Calculated properties

| crystal | symmetry | system | theory | remark | result |
|---|---|---|---|---|---|
| ZrHfO₄ | Pc | magnesium–nitrogen complex (Mg_Hf–N_O), polar orthorhombic phase, Hf and Zr in alternate (001) planes, charge +2, spin 1/2, on the O site with 2 Hf and 1 Zr at a mean 2.11 Å, about C1 symmetry, nucleus: Mg with 6 O at 1.93 to 2.33 Å and 1 N at 2.30 Å, part of the defect, 2.3 Å from the atom with the most spin | DD-PBE0 on HSE06 geometries | the isotropic part lacks core polarization | A_iso(²⁵Mg) 1.49 MHz; ²⁵Mg axial hyperfine parameter b (A∥ = a + 2b) 0.18 MHz |
| amorphous Ga-Zn-O with Ga:Zn = 1:1 | - | O atom (bonded to 2 Ga and 1 Zn; 3.75 Å from the defect) at interstitial H (charge -1; as H on metal; nearest metals Zn at 1.6 Å, Zn at 1.8 Å, Ga at 2.8 Å, Zn at 2.9 Å and Zn at 2.9 Å) | r2SCAN meta-GGA | such values missed their lab check; a learned potential made the glass; usually not the lowest form at this charge | nuclear quadrupole coupling constant C_Q of ¹⁷O 5.40 MHz; asymmetry η_Q of the quadrupole coupling tensor 0.71 |
| P substituting for the Ge atom at a dangling-bond site (three Ge back bonds) near the GeO₂/Ge(001) interface | - | located in Ge, interface 2 at a distance of 1.4 Å | HSE06 hybrid DFT | one site in one model; not checked against measurements | passivation reaction energy (negative if exothermic) exchanging atoms with black P and Ge (Fermi level at mid-gap of Ge) -0.35 eV |
| Ge(100)-(2×1), with one SH and one H on each dimer, and every SH on the same side of the row | - | etch step (*Ge)2(*GeH)Ge(SH) + HF(g) + H2O(g) → (*Ge)2(*GeH)GeF + H2O(g) + H2S(g) (HF replacing SH, with H2O as the proton's relay), at a site where one Ge atom starts bonded to S at 2.26, Ge at 2.45, Ge at 2.46, Ge at 2.50 Å, 1.28 nm² cell | ωB97M-V//r2SCAN+rVV10 with a CCSD(T) cluster correction | r2SCAN+rVV10 missed its lab check on barriers | energy barrier from the adsorbed state 1.50 eV; TS energy relative to separated reactants 0.49 eV; E_TS − E_products(ads) 0.37 eV; effective activation energy E_a,eff (largest uphill climb from any state to a later one, desorption included) 1.50 eV |
| reaction Rh(EtCp)(cod)* → Rh(cod)* + (EtCp)* on Rh(211) precovered with 1.1 (EtCp) per nm² | - | 1.78 nm² cell, cod: 1,5-cyclooctadiene | r2SCAN+rVV10//rev-vdW-DF2 | the same calculation in rev-vdW-DF2 missed its lab check on clean surfaces' barriers; the slab's lower magnetic state isn't used | transition-state energy referenced to the vapour-phase reactant -3.04 eV |
| beta-Si₃N₄ | - | silicon-site technetium, charge 0, spin 1/2, about Cs symmetry, nucleus: Si with 4 N at 1.72 to 1.73 Å, 5.32 Å from the atom with the most spin, mean of 2 alike | HSE06 hybrid DFT | - | net spin within the atom's Voronoi cell 0.001 electrons; site-projected net spin of p character (PAW sphere) 0.001 electrons |
| rutile TiO₂ | - | titanium-site platinum, μ_tot(q = 0) = 0 μB, μ_tot(q = -1) = 1 μB | r2SCAN meta-GGA | depends on the cell's size; the host also self-traps holes; such energies were too low in their lab check | vertical PL energy, valence band hole captured by the defect at q = -1 1.51 eV |
| tetragonal GeSi₃ | P4̄m2 | silicon-site cerium, ordered alloy, 2g site coordinated by 2 Si and 2 Ge, mean distance 2.38 Å | DD-RSH-CAM | a charge may not be stable; this method missed its lab check on levels | zero-phonon energy for electron capture at a centre of charge +1 0.46 eV |
| cubic GaP | - | oxygen–silicon complex (O_P–Si_Ga), charge -1, spin 1/2, about C1 symmetry, nucleus: Ga with 3 P at 2.42 to 2.57 Å and 1 Ga at 2.81 Å, 2.81 Å from the atom with the most spin | DD-PBE0 on HSE06 geometries | this charge is never the stable one; the isotropic part lacks core polarization | gallium-69 contact hyperfine constant 1905 MHz; ⁶⁹Ga anisotropic hyperfine parameter b (A∥ = a + 2b) 16.1 MHz |
| a shorted capacitor of polar (Pca21) Hf0.5Zr0.5O2 (001) between W(110) electrodes | - | 8 cation planes thick, ordered alloy, bcc W strained to fit the film, abrupt single-domain model, polarization counted from cubic fluorite, polarized from bottom to top, with one added O atom between cation planes 2 and 3 from the bottom, one per 79 Å², neutral cell, planes counted from the interface that the polarization points away from | r2SCAN+rVV10 | not checked against measurements; the added atom left the layer that it was put in | layer-averaged cation Bader charge (cation layer 7) 2.67 e; layer-averaged cation Bader charge (cation layer 8) 2.31 e |
| triclinic Ge₄SeS₃ | P1̄ | interstitial molybdenum atom, chemically ordered alloy, growth conditions giving the lowest formation energy, Δμ(Mo) = -1.78 eV with respect to elemental Mo | r2SCAN+rVV10 with HSE06 band edges | a lower state may be missing; an unsure finite-size correction; not checked against measurements | formation energy in the +4 charge state with the Fermi level at the valence band maximum 2.11 eV |
| rutile GeO₂ | - | germanium-site cadmium, charge 0, spin 1, about D2h symmetry, nucleus: Ge with 6 O at 1.87 to 1.89 Å, 3.46 Å from the atom with the most spin, mean of 4 alike | DD-PBE0 on HSE06 geometries | - | germanium-73 quadrupole coupling constant (QCC) 14.0 MHz; net spin within the atom's Voronoi cell -0.002 electrons |